DFT results

Calculations on YSc2InN4 [Cmmm] with LDA yield a direction-averaged hole mass m_h (harmonic mean) of 0.413 m0.